We ran r2SCAN+rVV10 on trigonal NaCaTmBr$_6$ (space group P-31c) and found that its in-plane (ab) hole effective mass is 7.0 m₀ and its hole effective mass along c is 0.76 m₀.

When orthorhombic Ba$_3$Al$_2$As$_4$ (space group Pnma) is calculated with r2SCAN+rVV10, the d$_{NN}$(Al–As) is 2.46 angstrom and the d$_{NN}$(Ba–As) is 3.21 angstrom.

We ran DFT (r2SCAN) on orthorhombic Ca$_2$MgO$_3$ (space group Immm) and found that its EFG tensor eigenvalue V$_{zz}$ for Ca is 0.90 ×10²¹ V/m², its electric field gradient asymmetry η at the calcium nucleus is 0.26, its unsigned quadrupole coupling constant (QCC) of Ca is 0.891 MHz, its highest-frequency Ca NQR line is 0.190 MHz, its EFG tensor eigenvalue V$_{zz}$ for Mg is 1.29 ×10²¹ V/m² and its electric field gradient asymmetry η at the magnesium nucleus is 0.57.

When ZrRh5Ga4 (space group P4/mmm) is calculated with DFT (r2SCAN), the unscreened Drude plasma energy is 4.36 eV, the lowest of the three principal unscreened plasma energies is 3.91 eV, the first (lowest) plasmon energy is 13.57 eV, the α$_s$ (opaque sample) is 45 %, the T$_{lum}$ (film thickness 10 nm) is 25 % and the energy width ΔE of the hyperbolic window is 0.00 eV.

We ran r2SCAN+rVV10 on orthorhombic C$_8$H$_8$Cl$_4$N$_4$Pt (space group Cmce) and found that its per-atom electron population of the occupied Pt(5d) states is 8.0, its barycentre of the filled part of the Pt 5d band referenced to the valence band edge E$_v$ is -3.57 eV, its per-atom electron population of the occupied C(2p) states is 2.8, its barycentre of the filled part of the C 2p band referenced to the valence band edge E$_v$ is -5.21 eV, its per-atom electron population of the occupied N(2p) states is 3.5 and its barycentre of the filled part of the N 2p band referenced to the valence band edge E$_v$ is -4.72 eV.

We ran r2SCAN+rVV10 on rhombohedral Hf$_3$NbS$_8$ (space group R-3m) and found that its d$_{NN}$(Nb–S) is 2.50 angstrom and its d$_{NN}$(Hf–S) is 2.53 angstrom.

We ran hybrid DFT (HSE06) on tetragonal FrLiMgTe$_2$ (space group I-4m2) and found that its calculated band gap is 3.16 eV.

When monoclinic CdAl$_2$GeO$_6$ (space group C2/c) is calculated with DFT (r2SCAN), the formation energy is -2.42 eV atom⁻¹.